When the (100) surface of MgBiS2Br (C2/m) (6.3 Å film) is calculated with rMS-RPBEl (remark: doubtful: it includes the strain energy of another functional's geometry), the surface energy γ is 0.27 J/m².

When the Cr3N2(0001) surface (R-3c) (4.7 Å film) is calculated with MACE-MPA-0 (machine-learned potential), the surface energy γ is 1.96 J/m².